With r²SCAN, we obtain for orthorhombic MgAlBO<sub>4</sub> (Pnma) an enthalpy of formation of -3.03 eV/atom. With r²SCAN, we obtain for orthorhombic Co<sub>3</sub>Al<sub>2</sub>B<sub>2</sub> (Cmmm) an enthalpy of formation of -0.34 eV/atom.